Calculated properties

With HSE06 hybrid DFT, we obtain for a silver interstitial in non-crystalline Al₀.₄₂₈₆N₀.₁₄₂₉O₀.₄₂₈₆ (remark: this method missed its lab check in oxides; a learned potential made the glass; only 3 of 6 sites gave a value) a σ of the vertical level E − EV over sites, q = +2 → +1 of 0.19 eV.

Calculations on holes in the valence band of AgCuIn₂Se₄ [I4̄2m] with HSE06+SOC yield a thermoelectric power at 900 K and a carrier density of 1e+18 cm⁻³ of 18 μV/K, a thermoelectric power at 900 K and a carrier density of 1e+19 cm⁻³ of 462 μV/K, a thermoelectric power at 900 K and a carrier density of 1e+20 cm⁻³ of 295 μV/K and a thermoelectric power at 900 K and a carrier density of 1e+21 cm⁻³ of 139 μV/K.

With r²SCAN+SOC, we obtain for V₂CrGa [P4/mmm] a m_orb(Cr) for M ∥ c of -0.005 μ_B and an orbital magnetic moment of chromium with spins along the a axis of -0.006 μ_B.

With r2SCAN meta-GGA, we obtain for gold-197 Mössbauer spectra of NaAu₂F₇ [C2/c] a gold quadrupole splitting Δ of -2.52 mm/s, an EFG tensor eigenvalue Vzz for Au of -22.3 ×10²¹ V/m² and an Au-site field-gradient asymmetry parameter of 0.64.

With r²SCAN+SOC, we obtain for Hf₄Co [I4/m] a magnetocrystalline anisotropy constant of 0.41 MJ/m³ and a magnetocrystalline anisotropy energy of 0.25 meV per magnetic atom.

With r2SCAN meta-GGA, we obtain for PdPt₄InGe [P4/mmm] a Ge quadrupolar coupling magnitude of 1.16 MHz and a maximum germanium nuclear quadrupole resonance (NQR) frequency of 0.194 MHz.

Calculations on iridium-193 Mössbauer spectra of Ca₂Ir₂Ge₂C [C2/m] with r2SCAN meta-GGA yield an iridium quadrupole splitting Δ of -1.13 mm/s, an EFG tensor eigenvalue Vzz for Ir of -6.64 ×10²¹ V/m² and an Ir-site field-gradient asymmetry parameter of 0.80.

With r²SCAN with HSE06 band edges, we obtain for Sb on Ge's site in Mg6GeO8 [Fm-3m] (in the growth that favours it most) a defect formation energy at mid-gap of 0.35 eV.

With r²SCAN+rVV10, we obtain for C₆H₁₂Cl₂HgN₄O₃ [P1̄] an EFG tensor eigenvalue Vzz for Hg of -38.4 ×10²¹ V/m², a Hg-site field-gradient asymmetry parameter of 0.48, a Hg quadrupolar coupling magnitude of 359 MHz and a maximum mercury nuclear quadrupole resonance (NQR) frequency of 186 MHz.

With rev-vdW-DF2, we obtain for Cd₂Re₂O₇ [Fd3̄m] a spin moment of rhenium of 0.00 μ_B.

With r²SCAN with HSE06 band edges, we obtain for a scandium self-interstitial in ScWN₃ [P2₁/m] (in equilibrium with the phases into which the crystal would decompose) (remark: further charges may be stable) a defect formation energy at mid-gap of 0.34 eV.

Calculations on C11H17N5S2 [P-1] with r²SCAN+rVV10 shifted to the HSE06 gap yield a constringence of 8.8.

With r²SCAN+SOC, we obtain for MnRu₄Al₅ [P4/mmm] a magnetocrystalline anisotropy constant of -0.12 MJ/m³ and a magnetocrystalline anisotropy energy of -0.10 meV per magnetic atom.

With r²SCAN+SOC, we obtain for V₅Cr₄Ru [P4/mmm] a magnetocrystalline anisotropy constant of 0.010 MJ/m³ and a magnetocrystalline anisotropy energy of 0.0009 meV per magnetic atom.

With r²SCAN with HSE06 band edges, we obtain for O vacancy in monoclinic AlNbO4 [C2/m] (site 4i at 0.14 0 0.03, in the growth that favours it most) a defect formation energy at mid-gap of -0.16 eV.

With r2SCAN meta-GGA, we obtain for iridium-193 Mössbauer spectra of Y₃IrPt₂Zn₃ [P6̄2m] an iridium quadrupole splitting Δ of 0.69 mm/s, an EFG tensor eigenvalue Vzz for Ir of 4.48 ×10²¹ V/m² and an Ir-site field-gradient asymmetry parameter of 0.00.